crystal  space group  system  functional  remark  result
initially bare Si(111), with adatoms and rest atoms (2×2), after adsorbing 2.0 HCl per nm²  -  1.53 nm² cell  RPBE//r2SCAN+rVV10  a rebuilt layer, which a real surface needn't reach; r2SCAN+rVV10 missed its lab check on level shifts  surface-modification-induced change in vacuum level relative to the electrostatic potential at the slab center 0.26 eV
amorphous Ga-Zn oxide (Ga:Zn = 2:1)  -  Ga atom (bonded to 4 O; 3.93 Å from the defect) at an O vacancy holding two H (charge +2; as one H on metal and a hydroxyl; the missing O was bonded to 2 Ga and 2 Zn; nearest metals Ga at 1.9 Å, Zn at 1.9 Å, Ga at 2.4 Å, Zn at 2.5 Å and Zn at 3.3 Å)  r²SCAN  not checked against measurements; a learned potential made the glass; without the cell's charged background, about 0.2 eV higher per unit of positive charge; with the core hole its sign may differ  initial-state ΔBE(Ga 1s) vs. the Ga mean in the defect-free film 0.44 eV; initial-state ΔBE(Ga 1s) vs. the same atom without the defect 0.16 eV
monoclinic HfO2(001) slab confined between the (001) faces of two Ti3AlC electrodes  -  O atom (bonded to 1 Si at 1.63 Å, 1 Hf at 2.04 Å and 1 Ti at 2.07 Å; bonded to the added Si; 2.0 Å into the monoclinic HfO2(001) from the electrode's outer plane) at Si on Hf's site (2.9 Å into the monoclinic HfO2(001) from the electrode's outer plane) in a stack  PBEsol ΔSCF on r2SCAN geometries  atoms' shifts narrowly missed their lab check; one small model of the interface; the stack's own moments are left out  O 1s core-level shift relative to the same atom in the defect-free structure 0.99 eV; initial-state part of the defect-induced O 1s BE shift (same atom, with vs. without the defect) 0.43 eV; O 1s chemical shift due to final-state effects, relative to the same atom in the defect-free system 0.56 eV
Mo(CH2CHCH2)4* → Mo(CH2CHCH2)3(CH2CHCH)* + H* on Mo(110) precovered with 11.4 H/nm²  -  supercell area of 1.75 nm²  rev-vdW-DF2  this method missed its lab check on clean surfaces' barriers; it binds differently on the clean surface  TS energy shift, covered minus clean surface, gas-referenced 0.68 eV
α-quartz SiO2  -  pair made of magnesium on the silicon site and phosphorus on the silicon site (Mg_Si–P_Si), N↑ − N↓ equivalent to 1 μB at q = -2 and 0 μB at q = -3  HSE  one charge is never the lowest (negative U); the pair isn't bound at some charges; an unsure charge correction; such energies were too low in their lab check  optical ionization energy (vertical) for electron detrapping from charge -3 4.13 eV; Eem^vert (h⁺ capture, initial q = -3) 3.70 eV
WOCl4 adsorbed on the I-precovered (5.6 nm⁻²), Si-terminated (112) surface of tetragonal WSi2  -  supercell area of 1.24 nm²  rev-vdW-DF2  the surface itself rearranges; the layer rearranges into a higher form than its reference, and a lower one may exist; the layer has a lower arrangement that the search missed; may include a further rebuilding of the surface  Bader charge on the adsorbate (net) -0.95 e; adsorption-induced work function shift Δφ 0.25 eV; upper end of the adsorbate's harmonic vibrational spectrum 777 cm^-1
In-Ga-O in the amorphous phase (In:Ga at. ratio 3:1)  -  In atom (bonded to 5 O; 3.80 Å from the defect) at an O vacancy holding two H (charge 0; as two H on metals; the missing O was bonded to 4 In; nearest metals In at 2.2 Å, In at 2.2 Å, In at 2.2 Å, In at 2.4 Å and In at 3.7 Å)  LAK on r2SCAN geometries  such values missed their lab check, which had only other elements; a learned potential made the glass  C_Q(¹¹⁵In) 276 MHz
wurtzite GaN  P6_3mc  cadmium on the gallium site (Cd_Ga), charge 0, spin 1/2, about Cs symmetry, nucleus: Ga with 4 N at 1.91 to 1.95 Å, 4.77 Å from the atom with the most spin, mean of 2 alike  r2SCAN on HSE06 geometries  -  e²qQ/h for ⁶⁹Ga -8.61 MHz; local spin population from Voronoi analysis 0.000 electrons
an interstitial O2 molecule in amorphous In-Zn oxide (In:Zn = 2:1)  -  mean over sites beside voids  HSE06 (relaxed in HSE06)  a learned potential made the glass; not checked against measurements, and a related check on crystals missed  effective correlation energy U_eff 0.32 eV
O vacancy in amorphous In–Si–O with a cation ratio In:Si of 5:1  -  site-averaged value  DD-PBE0 + transition-state theory with r2SCAN prefactors  a learned potential made the glass; not checked against measurements; in r2SCAN it would probably ionise first at most sites; a larger cell would probably lower r2SCAN's barrier at most sites  order of magnitude (log10) of the per-second rate of the vacancy's lowest-barrier move at 100 °C, charge state 0 -6.1; order of magnitude (log10) of the per-second rate of the vacancy's lowest-barrier move at 250 °C, charge state 0 -0.6; order of magnitude (log10) of the per-second rate of the vacancy's lowest-barrier move at 400 °C, charge state 0 2.5
theta-Al2O3  -  pair made of hafnium on the aluminum site and interstitial hydrogen (Hf_Al–H_i), charge +1, spin 1/2, on the Al site with 6 O at a mean 1.93 Å, about Cs symmetry, nucleus: O with 2 Al at 1.77 to 1.82 Å and 1 Hf at 2.02 Å, 2.4 Å from the atom with the most spin, mean of 2 alike  HSE  this charge is never the stable one  PAW-sphere p spin population of the atom 0.041 electrons
clean m-HfO2(001)  -  O atom (in C6H15O3Si; bonded to C and Si) of reacted Si(OEt)4 (split into C6H15O3Si (on Hf and O) and C2H5O (on Hf)), adsorbed at a surface density of 0.95 × 10¹⁴ per cm²  r2SCAN ΔSCF on r2SCAN+rVV10 geometries  its lab check passed, but had no case like this; the surface is metastable, as it has a lower form; other products may be lower  O 1s BE (vs. E_vac of the adsorbate-free surface, one-point calibration to experiment) 538.64 eV; XPS chemical shift of O 1s from the substrate component 2.60 eV; O 1s XPS shift due to initial-state effects, measured from the substrate's own peak 1.21 eV; final-state (screening) contribution to the O 1s binding energy shift from the substrate line 1.39 eV
MoN(CO)2* → Mo(CO)2* + N* on the Mo/N-terminated β-Mo2N(001) surface  -  -  harmonic transition-state theory on RPBE//rev-vdW-DF2  the surface itself rearranges  log10 of the backward rate constant in site⁻¹ s⁻¹ at 300 °C and unit coverages 2.8
Ru(0001) (clean surface)  -  ordered monolayer of the phosphonic acid C6H6F9O3P (R-PO(OH)2 → RPO3H* + ½ H2, R = 1H,1H,2H,2H-perfluorohexyl), 2.65 molecules/nm², 1 per cell  BEEF-vdW on rev-vdW-DF2 geometries  not checked against measurements  per-molecule reaction energy ΔEr (from the uncoated surface and gaseous reactant, ΔEr < 0 favorable) -1.71 eV; substrate workfunction (WF) before SAM deposition 5.24 eV
bare (111) face of Cu2O  -  O atom (bonded to H and C; donating an H bond to O) of intact adsorbed hexafluoroacetylacetone (enol), adsorbed at a surface density of 0.81 × 10¹⁴ per cm²  PBEsol ΔSCF on r2SCAN+rVV10 geometries  not checked against measurements; another termination may be more stable; the surface is metastable, as it has a lower form; includes a rearrangement of the slab; at best metastable, as a reacted form is lower  O 1s BE shift vs. O bound to H and C in Hhfac vapor -2.78 eV
cyclo[C(CH)CCHCHCH](ads) on Ni2Al3(10-11), Al-terminated  -  -  r2SCAN+rVV10//rev-vdW-DF2  the same calculation in rev-vdW-DF2 missed its lab check  formation energy ΔEf with respect to gaseous CH4 and H2 7.08 eV
P4mm PbTiO3(001) ferroelectric capacitor with SrO-terminated SrRuO3(001) top and bottom electrodes in short circuit  -  17 cation planes thick, ending in TiO2, cubic perovskite SrRuO3 strained to fit the film, abrupt single-domain model, with Al in place of all the outermost cations at its top interface, polarized toward the top interface, reached by spontaneous reversal from the opposite polarity  LDA on r2SCAN+rVV10 geometries  not checked against measurements; sensitive to spin; carriers spilled into the film in r2SCAN+rVV10, so barriers and fields reflect a pinned band edge, not the interface; sensitive to spin in the reference capacitor; a band edge is near the Fermi level in r2SCAN+rVV10, so carriers may spill into the film in the reference capacitor  shift of the top interface's electron barrier from the stoichiometric interface's (with the stoichiometric capacitor polarized the opposite way) -0.39 eV
reaction Hf(CpH)Cl2* → HfCl2* + CpH* on Hf/N-terminated HfN(100)  -  -  optB88-vdW//rev-vdW-DF2  this method puts whole depositions too far uphill  energy of reaction with all species adsorbed separately 0.37 eV
ZrC  Fm-3m  interstitial Os  PBEsol on r2SCAN geometries  not checked against measurements  Os defect formation energy (reference: elemental bulk Os) 8.47 eV
amorphous In-Ga-Zn oxide (In:Ga:Zn = 3:1:1)  -  O atom (bonded to 4 In at 2.12 to 2.32 Å), defect-free, quenched sample 6  LAK on r2SCAN geometries  such values missed their lab check; a learned potential made the glass  C_Q(¹⁷O) -3.02 MHz
(0001) face of beta-Si3N4 carrying 6.0 NH2 and 6.0 NH groups per square nanometer  -  etch step (*N)2(*NH)SiBr + HF(g) → (*N)2(*NH)SiF + HBr(g) (HF replacing Br), cell area 1.50 nm²  r2SCAN+rVV10  -  zero-point vibrational energy (ZPVE) correction to the barrier height from the adsorbed state -0.02 eV
phosphorus-doped InSb (F-43m) with a dopant concentration of 4.5×10²⁰ atoms/cm³ (3.12% of the antimony replaced)  -  periodically arranged neutral impurities, cell dimensions from r2SCAN+rVV10 for the undoped crystal, no spin-orbit interaction  r²SCAN  not checked against measurements  M_rms·V_cell for dopant scattering of electrons (q = 0.83 Å⁻¹, states 0.74 eV from Ec) 130 eV Å³
C on O's site with added H near the interface of amorphous Al2O3 on β-Ga2O3(-201)  -  3.4 Å into the β-Ga2O3 from interface 1  r²SCAN  one site in one model; includes a wider rearrangement of the stack; the same calculation in HSE06 missed its lab check  (+3/+1) trap energy level above the β-Ga2O3 valence band (ET − EV) 1.56 eV
[Ru(HO2)2(H2O)4]²⁺ dissolved in water  -  octahedral, triplet, ligand bound by 2 O, protonated at O ×2; ligand, in any protonation state: peroxide  ωB97M-V/SMD//B3LYP-D4 with no outer waters  a ligand is largely a radical, so the oxidation state is only formal  lowest Wiberg bond order from Ru to the ligand's O 0.82; max Ru–O(ligand) WBI 0.83; lowest Wiberg index between ruthenium and an aqua ligand 0.29; largest Wiberg index between ruthenium and any aqua ligand 0.36